| crystal | symmetry | functional | result | observed |
|---|---|---|---|---|
| KI | Fm$\bar{3}$m | hybrid DFT (HSE06) | calculated minimum vertical gap between the valence and conduction bands 5.03 eV | band gap = 6.3 eV (rocksalt, 80 K, direct, Γ15(3/2)-Γ1 interband threshold, optical absorption) |
| ZnBeS$_2$ | P$\bar{4}$m2 | hybrid DFT (HSE06) | calculated minimum vertical gap between the valence and conduction bands 4.21 eV; calculated density 3.39 g/cm^3; E$_{hull}$ (compound itself excluded from the hull) 40 meV per atom | - |
| Ti$_6$Sn$_7$O$_{26}$ | P2$_1$/c | DFT (r2SCAN) | calculated minimum vertical gap between the valence and conduction bands 2.30 eV | - |
| Ca2In2O5 | Cmcm | hybrid DFT (HSE06) | calculated minimum vertical gap between the valence and conduction bands 3.92 eV; calculated density 5.52 g/cm^3; E$_{hull}$ (compound itself excluded from the hull) 27 meV per atom | - |
| Al$_2$O$_3$ | Cmc2$_1$ | hybrid DFT (HSE06) | calculated minimum vertical gap between the valence and conduction bands 6.06 eV | Al2O3 (α (corundum), R-3c): band gap = 9.0 eV (approximate value) |
| Ag$_3$TaTe$_4$ | P$\bar{4}$3m | hybrid DFT (HSE06) | calculated minimum vertical gap between the valence and conduction bands 2.28 eV | - |
| Li$_2$CuVS$_4$ | Pma2 | hybrid DFT (HSE06) | calculated minimum vertical gap between the valence and conduction bands 2.30 eV | - |
| BiCu2O2(PO4) | Pnma | hybrid DFT (HSE06) | calculated minimum vertical gap between the valence and conduction bands 3.64 eV; calculated density 6.39 g/cm^3; E$_{hull}$ (compound itself excluded from the hull) 3 meV per atom | - |
| ZnInGaSnP$_4$ | I$\bar{4}$ | HSE06+D3 | calculated minimum vertical gap between the valence and conduction bands 2.04 eV; calculated energy gap including spin-orbit interaction 2.00 eV; calculated density 4.65 g/cm^3; E$_{hull}$ (compound itself excluded from the hull) 7 meV per atom | - |
| MgNb$_2$O$_4$ | P$\bar{3}$m1 | r2SCAN+rVV10 | calculated minimum vertical gap between the valence and conduction bands 0.92 eV | - |
| Pd$_3$SnO$_8$ | Pm | hybrid DFT (HSE06) | calculated minimum vertical gap between the valence and conduction bands 2.54 eV | - |
| Cs$_3$KSnO$_4$ | P$\bar{1}$ | hybrid DFT (HSE06) | calculated minimum vertical gap between the valence and conduction bands 3.75 eV; calculated energy gap including spin-orbit interaction 3.74 eV | - |
| K$_2$Cu$_3$Se$_2$Br | R$\bar{3}$m | hybrid DFT (HSE06) | calculated minimum vertical gap between the valence and conduction bands 2.36 eV; calculated energy gap including spin-orbit interaction 2.28 eV | - |
| La$_9$Ce$_3$N$_{13}$ | R3 | hybrid DFT (HSE06) | calculated minimum vertical gap between the valence and conduction bands 1.87 eV | - |
| ZnNi$_2$O$_3$ | P$\bar{3}$m1 | hybrid DFT (HSE06) | calculated minimum vertical gap between the valence and conduction bands 3.75 eV | - |
| Al$_3$O$_3$(PO$_4$) | R3m | hybrid DFT (HSE06) | calculated minimum vertical gap between the valence and conduction bands 7.49 eV | - |